First-principles data

CuNbO3 (C2/m, no. 12), gap: HSE06, wavelength: 589, thickness: 500 | r2SCAN | calculated Kane energy at the minimum direct band gap 0.04 eV
Zn2GaSbN4 (Pmn21, no. 31), gap: HSE06, wavelength: 589, thickness: 500 | r2SCAN+D4 | calculated Kane energy at the minimum direct band gap 2.20 eV